{"formula": "aminated monoclinic HfO2(001), with 3.8 bridging NH2 and 3.8 bridging OH per nm²", "case": "recoil ejection of OH from the surface, T = 0 K, supercell area 1.06 nm², one trajectory following a 8.422 eV outward normal recoil of the whole OH species, with its O atom 1.69 Å deeper than the topmost atom and 2 O–Hf bonds to the surface", "xc": "r2SCAN molecular dynamics", "largest force drawing OH back toward the surface [eV/Å]": 3.01, "OH displacement along the outward normal at peak force [Å]": 0.98, "polar ejection angle θ of OH at the moment of escape [°]": 18, "in-plane COM kinetic energy of the outgoing OH as it escapes the surface [eV]": 0.14, "rotational and vibrational kinetic energy of OH on leaving the surface [eV]": 0.06, "slab kinetic energy as OH clears the surface [eV]": 0.69}
{"formula": "hydroxylated α-Al2O3(1-102), with 4.1 terminal OH and 4.1 bridging OH per nm²", "case": "recoil ejection of OH from the surface, T = 0 K, supercell area 1.22 nm², one trajectory following a 6.946 eV outward normal recoil of the whole OH species, with its O atom 0.75 Å deeper than the topmost atom and 1 O–Al bond to the surface", "xc": "r2SCAN molecular dynamics", "largest force drawing OH back toward the surface [eV/Å]": 3.45, "OH displacement along the outward normal at peak force [Å]": 0.54, "polar ejection angle θ of OH at the moment of escape [°]": 3, "in-plane COM kinetic energy of the outgoing OH as it escapes the surface [eV]": 0.00, "rotational and vibrational kinetic energy of OH on leaving the surface [eV]": 0.02, "slab kinetic energy as OH clears the surface [eV]": 0.25}
{"formula": "amorphous Si2N2O with 1.7 NH2, 3.4 OH and 3.4 NH per nm²", "case": "recoil ejection of OH from the surface, kick along the outward normal to the group OH as a whole, which has 1 O-Si bond to the surface and whose O lies 1.02 Å below the highest atom, 1.18 nm² cell at 0 K, one trajectory after a recoil of 7.624 eV", "xc": "r2SCAN molecular dynamics", "remark": "a learned potential made the glass", "largest force drawing OH back toward the surface [eV/Å]": 4.16, "OH displacement along the outward normal at peak force [Å]": 0.68, "polar ejection angle θ of OH at the moment of escape [°]": 39, "in-plane COM kinetic energy of the outgoing OH as it escapes the surface [eV]": 0.37, "rotational and vibrational kinetic energy of OH on leaving the surface [eV]": 0.04, "slab kinetic energy as OH clears the surface [eV]": 0.30}